DFT results

crystal  symmetry  lab value  theory  remark  formation energy per atom [eV per atom]
Pb2Hg2S3Se  P3m1  -  rev-vdW-DF2  doubtful: it includes the strain energy of another functional's geometry  -0.29
L12 NbZn3  -  -  MACE-MPA-0 (machine-learned potential)  -  -0.17
SiSn  F-43m  -  GGA-PBE  doubtful: it includes the strain energy of another functional's geometry  0.16
monoclinic LaScSi2O7  C2, #5  -  revPBE  doubtful: it includes the strain energy of another functional's geometry  -3.03
tetragonal TiNiSi2  P4/mmm, #123  -  GGA-PBEsol  -  -0.60
rhombohedral SrHfO2  R3m, #160  -  GGA-PBE  doubtful: it includes the strain energy of another functional's geometry  -2.46
monoclinic ordered Zr0.125Ti0.875N  P2/m, #10  -  GGA-PBEsol  -  -1.93
HfWTi2O8  Cmm2  -  GGA-PBE  doubtful: it includes the strain energy of another functional's geometry  -2.77
BaPbHf2O6  P4/mmm  -  DFT-LDA  -  -3.40
orthorhombic LiInSnO4  Pmc21, #26  -  GGA-PBEsol  -  -1.67
orthorhombic ordered InP0.8As0.2  Imm2, #44  -  GGA-PBEsol  doubtful: it includes the strain energy of another functional's geometry  -0.19
TiCO4  Cmmm  -  GGA-PBEsol  -  -1.08
rhombohedral AuTaN2  R-3m, #166  -  r²SCAN  -  -0.62
cubic RbO  Fm-3m, #225  Rb2O2 (Immm): formation enthalpy = -472 kJ/mol (298 K)  GGA-PBEsol  -  -0.40
tetragonal NaCuS  P4/nmm, #129  -  r²SCAN  -  -0.78
TaAlN2  P-3m1  -  GGA-PBE  -  -0.96
tetragonal Rb2Na2PBr  P4mm, #99  -  MS2  doubtful: it includes the strain energy of another functional's geometry  -0.81
Ta3Zn  Pmm2  -  vdW-DF-cx  -  0.15
alpha-MnTe  P63/mmc, #194  formation enthalpy = -26.6 kcal/mol (298 K, calorimetry)  GGA-PBEsol  -  -0.06
cubic ZrCd3  Pm-3m, #221  -  GGA-PBE  -  -0.11
trigonal ordered WS1.5Se0.5  P3m1, #156  -  PBE+D3(BJ)  -  -0.86
cubic SrCaFeBiO6  F-43m, #216  -  GGA-PBEsol  -  -1.83
tetragonal SnOS  P4/nmm, #129  -  GGA-PBE  doubtful: it includes the strain energy of another functional's geometry  -0.58
trigonal HfSiO4  P-3m1, #164  HfSiO4 (hafnon (zircon structure), I41/amd): formation enthalpy = -2050.6 kJ/mol (298 K, drop solution calorimetry)  SevenNet-0 (machine-learned potential)  -  -2.94